Computed values

r2SCAN+D3(BJ) predicts that a free-standing 2D crystal of AgP₂F₁₂ [P-1] (2-layer-thick film) (remark: doubtful: the average over energy may be far from the value at the Fermi level itself, and can even change the other way) has a density of states within about 0.2 eV of the Fermi level of 0.367 states/eV per atom.
r2SCAN+D3(BJ) predicts that calcium incorporated on the barium sublattice (site 3 of 3) in gamma-Ba₄Ta₂O₉ [P6₃/m] (1 out of 8) has a calculated widest gap near the Fermi level of 4.434 eV and a calculated gap between filled and empty levels of 4.434 eV.
r2SCAN predicts that Ti₂TaC₂N [P-3m1] has a lattice constant a of 3.081 Å, a lattice constant c of 7.525 Å, a density of 8.448 g/cm³, a mean distance to the nearest neighbour of 2.162 Å and a shortest distance between two atoms of 2.148 Å.
HSE06 gives a (110)-oriented surface of Ti₂PdCu₂ [P4/nmm] (4.5 Å thick film) (remark: doubtful: it includes the strain energy of another functional's geometry) a surface energy of 1.78 J/m2.
HSE06 gives BaCaZnNSb [P2₁/m] a mean distance from Ca to its nearest neighbour of 2.306 Å and a mean distance from Ba to its nearest neighbour of 2.804 Å.
HSE06 gives the (11-20) surface of wurtsalt ZnZrN2 [P3m1] (6.5 Å film) a calculated band gap of 3.25 eV.
WC predicts that TiNi₂Al [Fm-3m] has a calculated band gap of 0.00 eV. Experimentally, it has a band gap of 0 eV (Heusler, a metal, no gap).
PBEsol gives a (11-20)-oriented surface of Rh₄Co [R-3m] (7.9 Å thick film) a density of states within about 0.2 eV of the Fermi level of 1.545 states/eV per atom, a spin polarisation near the Fermi level of -5.23 % and a largest spin moment on one atom of 1.958 μB.
r2SCAN predicts that Hf₃Co₆B₃Si₂Ge [Fmm2] has a mean distance from Ge to its 5 nearest neighbours of 2.263 Å.
r2SCAN+D3(BJ)-ATM predicts that a (010)-oriented surface of ZnInGeAs₃ [Cm] (4.1 Å thick film) has an electron affinity of 3.86 eV.
r2SCAN+D4 predicts that CdZn2Se3 [Cc] has a volume of 24.3 Å³/atom.
GFN1-xTB (tight binding) predicts that B substituting for C (site 2 of 5) in Si8C7Ge [Pmm2] (1 in 14) has a density of states within about 0.4 eV of the Fermi level of 0.039 states/eV per atom.